Simulation summary

At the r2SCAN+U+rVV10 level, the (001) surface of NaWO2F5 (Fmm2) shows a surface energy σ of 0.15 J m⁻².